With ωB97M-V/SMD//B3LYP-D4, we obtain for the second transition state in the aqueous cleavage of the B-O bond of B(OH)2-OSi(OH)3 (a cluster model of borosilicate glass) by H2F3⁻ (3 further explicit waters, etchant at 1 mol/L, associative path; at this point: H transfer) a B–O(leaving group) Wiberg bond index of 0.58, an IAO-derived charge of the boron center of 0.95 e and a q_IAO(leaving O) of -0.83 e.